DFT results

As measured, MgF2 (P42/mnm) has a density of 3.18 g/cm³ (Irtran-1). Calculations on fluorite-type MgF2 with GGA-PBEsol yield a density of 3.438 g/cm^3, an average nearest-neighbor distance of 2.138 angstrom, a length of lattice vector a of 4.937 angstrom and a mean distance between the magnesium site and the 8 closest atoms of 2.138 angstrom.
With r²SCAN+D3(BJ), we obtain for YBr [No. 164] a density of 4.587 g/cm^3, an average nearest-neighbor distance of 2.907 angstrom, a length of lattice vector a of 3.759 angstrom, a unit cell dimension c of 9.987 angstrom and a mean distance between the bromine site and the 3 closest atoms of 2.907 angstrom.
Calculations on Sr2ZrSnO6 [No. 123] with GGA-PBEsol yield a density of 5.845 g/cm^3, an average nearest-neighbor distance of 2.207 angstrom, a length of lattice vector a of 5.768 angstrom, a unit cell dimension c of 4.108 angstrom and a mean distance between the zirconium site and the 6 closest atoms of 2.052 angstrom.
Calculations on Hf4Al2CN [No. 164] with GGA-PBEsol yield a density of 10.43 g/cm^3, an average nearest-neighbor distance of 2.408 angstrom, a length of lattice vector a of 3.207 angstrom, a unit cell dimension c of 14.20 angstrom and a mean distance between the hafnium site and the 3 closest atoms of 2.231 angstrom.
Calculations on Cd2SiGeO6 [No. 146] with GGA-PBE yield a density of 6.183 g/cm^3, an average nearest-neighbor distance of 1.914 angstrom, a length of lattice vector a of 5.072 angstrom, a unit cell dimension c of 15.24 angstrom and a mean distance between the silicon site and the 6 closest atoms of 1.831 angstrom.
When ZrS2 (phase not stated) is measured, the density is 3.87 g/cm³ (hexagonal). With r²SCAN, we obtain for ZrS2 [No. 14] a density of 4.155 g/cm^3, an average nearest-neighbor distance of 2.547 angstrom, a length of lattice vector a of 6.160 angstrom, a cell parameter along the b axis of 6.409 angstrom, a unit cell dimension c of 6.382 angstrom and an angle β between the conventional lattice vectors a and c of 99.72 degrees.
With GGA-PBE, we obtain for PdNi3Si4 [R3] a density of 6.646 g/cm^3, an average nearest-neighbor distance of 2.405 angstrom, a length of lattice vector a of 6.505 angstrom, a unit cell dimension c of 8.076 angstrom and a mean distance between the palladium site and the 13 closest atoms of 2.670 angstrom.
Calculations on Co3Fe [Pm-3m] with GGA-PBEsol yield a density of 9.141 g/cm^3, an average nearest-neighbor distance of 2.463 angstrom, a length of lattice vector a of 3.483 angstrom and a mean distance between the cobalt site and the 12 closest atoms of 2.463 angstrom.